[GGA-PBE] wurtzite ZnS (P63mc), (11-20) surface, 5.8 Å film: surface energy σ = 0.40 J m⁻²
[r2SCAN+D3(BJ)] Al5P4As (R3m), neutral P vacancy (site 1 of 4), 30-atom cell (remark: doubtful): net spin magnetization integrated over the cell = 0.333 μ_B, largest atomic spin magnetic moment = 0.035 μ_B